Simulation summary

HSE06-D3(BJ)//r²SCAN+rVV10 predicts that the etch step (*O)Si(OH)3 + H3PO4(g) → *OH + Si(OH)3(OPO(OH)2)(g) (H3PO4 breaking the last Si-O back bond; once the site has reacted with 1 H2O) on α-quartz SiO2(0001) with 9.7 geminal silanols per nm² (1.44 nm² cell) has a calculated band gap of the thin slab before the reaction step, including surface states of 7.48 eV, a vacuum-referenced highest occupied eigenvalue of the slab prior to the step of -8.87 eV, a lowest unoccupied level of the slab relative to the vacuum level before reaction of -1.38 eV, a calculated band gap of the thin slab at the transition state, including surface states of 7.35 eV, a calculated post-step slab gap (thin slab, incl. surface states, free of gaseous products) of 7.41 eV and a highest occupied orbital energy ε_HOMO of the slab relative to E_vac (post-step, any volatile product removed) of -9.07 eV.
ωB97M-V/SMD//B3LYP-D4 predicts that the aqueous cleavage of the Si-B bond of SiH2(OH)-BH3⁻ (a cluster model of boron-doped silicon) by HF (adduct-free direct pathway, 1 M etchant, 3 added explicit waters) (remark: this method missed its lab check) has a contribution of the gas-phase electronic energy to Δ‡G at T = 25 °C of -36.2 kJ mol⁻¹, a ΔΔG‡_solv (continuum model, 25 °C) of 67.9 kJ mol⁻¹, a zero-point component ΔE_ZPE of the Gibbs activation energy at 25 °C of 1.3 kJ mol⁻¹, a thermal enthalpy contribution to the Gibbs free energy of activation at 25 °C of 0.0 kJ mol⁻¹ and an entropic component of the activation free energy (−TΔS, 25 °C) of 46.5 kJ mol⁻¹.
rev-vdW-DF2 predicts that CHCCCHCHC adsorbed on O-precovered Ir(211) with 5.5 O atoms per nm² (slab area 1.09 × 10⁻¹⁴ cm² per cell) (remark: this method missed its lab check on clean surfaces) has a formation energy (reference species: CH4(g), H2(g)) of 6.93 eV and an adsorption energy difference from the bare surface (positive if weaker) of 1.26 eV.
r²SCAN+rVV10 gives one Ca atom on free-standing pristine hexagonal bilayer SiO2 (remark: this method missed its lab check) an E_ads at the most favorable site, referenced to the isolated atom, positive for binding of 0.43 eV, a saddle-point energy for permeation relative to the free atom of 1.16 eV, a most favorable site energy measured from bulk calcium of 1.80 eV and an ETS for penetration vs. bulk Ca of 3.40 eV.
DFT (r2SCAN) gives B on Si's site next to interstitial Fe in diamond cubic Si in Fd-3m (in its lowest form at each charge) a relaxation volume for q = +1, EF at the VBM of -11.8 Å³, a defect relaxation volume in charge state +1 at EF = E_CBM of -14.6 Å³, a (dE_f/dε_∥)_min over orientations, (001) biaxial strain, tension positive, q = +1, EF = E_VBM of 89 meV/%, a maximum dE_f/dε over defect orientations for biaxial tensile strain in the (001) plane, q = +1, EF at the VBM of 91 meV/%, a rate of change of the formation energy with uniaxial-stress tensile strain along [110], q = +1, Fermi energy at the valence band edge, lowest value over orientations of 31 meV/% and a maximum strain derivative of the defect formation energy over orientations, uniaxial tension along [110], charge state +1, Fermi level at the VBM of 58 meV/%.
DFT (r2SCAN) gives the interstitial O2 molecule in InGaZnO4 (amorphous, low density, 5.24 g/cm³) (charge -1, as a superoxide ion, with O bonded to Zn at 2.04 Å, and O bonded to Zn at 2.07 Å) (remark: a learned potential made the glass) a d(O–O) of 1.330 Å, a highest harmonic frequency from a partial Hessian of the defect atoms only of 1177 cm⁻¹ and a Bader charge averaged over those O atoms of -0.38 e.
DFT (r2SCAN) predicts that a Zn atom (bonded to 4 O at 1.96 to 2.05 Å) (the lower in coupling of 2 such) in amorphous indium gallium zinc oxide with an atomic ratio of In:Ga:Zn = 2:1:3 (pristine structure from quench run 2) (remark: such values missed their lab check; a learned potential made the glass) has a ⁶⁷Zn C_Q of -18.7 MHz and an electric-field-gradient (EFG) asymmetry η of 0.26.
ωB97M-V//ωB97X-D3(BJ) gives the gas-phase dissociation CF3OCHF2⁺ → CF3OCHF + F⁺ (parent molecule: difluoromethyl trifluoromethyl ether) (remark: not checked against measurements; the ion is at best metastable) a dissociation energy at 0 K of 10.16 eV.